DFT results

Compound	Space group	Case	Theory	Remark	Result
InS	R-3m	two-dimensional structure, 2 layers	OFR2	-	electron effective mass 0.22 m_e
Sn3O4	P2_1/c	-	r2SCAN+rVV10	-	cell volume per atom 16 Å^3/atom
CaLa2Pt2	P4/mbm	(100) surface, 11.9 Å film	PBEsol	-	DOS near E_F (about ±0.2 eV) 0.908 states/eV per atom
RhCu3	I4/mmm	(100) surface, 7.3 Å film	WC	-	DOS near E_F (about ±0.2 eV) 0.861 states/eV per atom
BeCdSe2	I-42d	neutral cadmium vacancy, 32-atom cell, from the pure elements	PBEsol	doubtful	E_f 3.2 eV
SrGaF5	C2/c	-	HSE06	-	cell volume per atom 16 Å^3/atom
MnCuGa	P-6m2	(11-20) surface, 8.1 Å film	BEEF-vdW	-	DOS near E_F (about ±0.2 eV) 0.685 states/eV per atom; electron spin polarization in an energy window around E_F -43.77 %; largest local magnetic moment (spin contribution) 3.372 μB
TiAuAl	F-43m	-	PET-OMAD-S (machine-learned potential)	without LO-TO splitting	highest-frequency Γ mode without LO–TO splitting 283 1/cm
MgCu3Zn2	P6_3/mmc	-	WC	doubtful: it includes the strain energy of another functional's geometry	formation enthalpy -0.1 eV per atom
Y3Co2Ni	P4/mmm	-	r2SCAN+rVV10	-	formation enthalpy -0.2 eV per atom
FeCo4Pt	P6/mmm	(10-10) surface, 3.5 Å film	EAM (force field)	-	surface energy σ 2.4 J/m^2
MgCuVO4	Cmcm	Zr substituting for V, 1 in 4	r2SCAN	-	total spin moment per cell 1 μB; largest local magnetic moment (spin contribution) 0.258 μB
Ni2SnO4	Fd-3m	-	MACE-MPA-0 (machine-learned potential)	-	isotropic shear modulus μ (Hill approximation) 53.74 GPa; Young's modulus (Voigt–Reuss–Hill average) 146.1 GPa; c11 221.2 GPa; c12 148.2 GPa; c44 69.69 GPa; highest Γ-point phonon frequency of the simulation cell 619.4 1/cm
IrSnSe	P2_1/c	-	mTASK	-	direction-averaged hole mass m_h (harmonic mean) 0.331 m_e
LaVO3	-	(100) thin film, about 8 Å thick	HSEsol	not the ground state	largest local magnetic moment (spin contribution) 1.598 μB
Na3Ag3Mn3Te5S	P31m	middle pair	r2SCANh	not the ground state	calculated largest E_g near the Fermi energy 1.214 eV; calculated highest occupied to lowest unoccupied eigenvalue gap 1.214 eV; total spin moment per cell 30 μB; largest local magnetic moment (spin contribution) 4.553 μB